Computed values

Compound & Case & Functional & Remark & O 1s BE (vs. E$_{vac}$ of the adsorbate-free surface, one-point calibration to experiment) [eV] & O 1s relative binding energy (substrate line set to zero) [eV] \\
\hline
amorphous SiO$_2$ with a surface OH density of 4.1 nm⁻² & surface O atom (bonded to H and Si, and to Al of the adsorbate; donating an H bond to O; 0.1 Å below the adsorbate-free surface's top heavy atom) beside intact adsorbed AlHMe2, coverage 0.69 per nm² & PBEsol ΔSCF on r2SCAN+rVV10 geometries & its lab check passed, but had no case like this; one small patch, and a learned potential made the glass; the surface is metastable, as it has a lower form; at best metastable, as a reacted form is lower & 538.82 & 0.66 \\